Calculated properties

Q: What does ωB97X-D3(BJ) give for gaseous PdCpF⁺ (doublet, cation of: (cyclopentadienyl)fluoropalladium)?
A: The zero point energy (ZPE) is 2.339 eV.